Simulation summary

GdNi4Si (space group Cmmm)
functional: PBEsol
bulk modulus B_0: 169 GPa

ScTi2W4C7 (space group R-3m)
functional: r2SCAN
bulk modulus B_0: 320 GPa